Within r²SCAN+rVV10, the etch step *ReF3 + *F → ReF4(g) (the Re is an adatom, and takes F from the terrace) on Re(0001) bearing 1.0 terrace F per nm² (1.05 nm² supercell) is found to have an interatomic Re-F distance in the activated complex (bond made by the reaction) of 2.26 Å, a Re–F separation at the saddle point (shortest of 3 bonds broken in the reaction) of 3.02 Å, a Re–F separation at the saddle point (longest of 3 bonds broken in the reaction) of 5.22 Å and a lower bound on the imaginary frequency of the first-order saddle point of 80 1/cm.
The band of the torsion of OH bonded to Si (the 3rd highest in wavenumber of 3 such; one mode per cell) at the reacting site after the step O-H* + SiMe2(NMe2)2 → O-SiMe(NMe2)2* + CH4 on (101) surface of α-cristobalite SiO2 with 4.9 Q³ silanols/nm² (1.6 nm² surface cell) was studied in PBEsol (remark: not checked against measurements; the product may have lower forms; less sure, as it couples to atoms that were held), where its absolute IR intensity A per cell (E-field perpendicular to the surface) equals 7.2 km/mol.
Within transition-state theory on ωB97M-V//r²SCAN+rVV10, (dimethylamino)trimethylsilane adsorbed on amorphous HfO2 with 6.7 OH per nm² (1.19 nm² cell, gas at 10 Pa) (remark: not checked against measurements; one patch of a glass that a learned potential made) is found to have a log10 θ_mol,eq (fractional, non-reactive) at 250 °C of -3.7.
Within r²SCAN molecular dynamics, one impact of a neutral 15 eV He atom on pristine tungsten (100) surface (normally incident, aimed 0.70 Å from a top-layer W atom and 1.64 Å from one 1.5 Å deep, substrate temperature 0 K, depths relative to the highest substrate atom, negative above it) (remark: one trajectory, not a mean) is found to have a projectile depth at 0.5 fs of -3.42 Å, a projectile depth at 2.9 fs of -2.77 Å, a projectile depth at 5.3 fs of -2.12 Å, a projectile depth at 7.8 fs of -1.47 Å, a projectile depth at 10.6 fs of -0.89 Å and a projectile depth at 11.1 fs of -0.83 Å.